First-principles data

At the LDA+SOC level, a Se atom occupying a Te lattice site (next to 1 La and 4 Lu) in a sheet of LuLaTe6 (in-plane strain εxx = εyy = +2.4%, 16.7% Se) shows a work function of 5.33 eV.
At the DFT-PBEsol level, a (11-20)-oriented film of ThCd2 (thickness of about 8 Å, with substitution of the outermost Th by Y) shows a work function of 4.02 eV.